Computed values

crystal & system & functional & remark & formation energy of the defect with charge q = +1 [eV] \\
\hline
vacant N site near the junction of Si3N4 with the (111) surface of Si & 4.2 Å into the amorphous Si3N4 from interface 2, at a site bonded to 3 Si, Fermi level at the VBM of Si, against N2 molecules & HSE06 & one site in one model; includes a wider rearrangement of the stack; not checked against measurements & 1.78 \\